First-principles data

LAK on r²SCAN geometries predicts that an O atom (bonded to 1 Ga and 2 Zn; 2.97 Å from the defect) at interstitial H (charge +1; as a hydroxyl; nearest metals Ga at 2.4 Å, Zn at 2.5 Å, Zn at 2.6 Å, Ga at 2.8 Å and Ga at 3.1 Å) in amorphous gallium-zinc oxide (2:1 Ga:Zn) (remark: such values missed their lab check; a learned potential made the glass) has a ¹⁷O quadrupolar coupling constant C_Q of 4.80 MHz.

RPBE gives O<sub>2</sub>Si [P4<sub>1</sub>2<sub>1</sub>2, No. 92] (α-cristobalite structure, in shear on (010) along [100], other stresses relaxed) (remark: not checked against measurements; in r2SCAN an instability sets in before the peak; the crystal gives way abruptly) an engineering shear strain γ at the ideal shear strength of 56.9 %.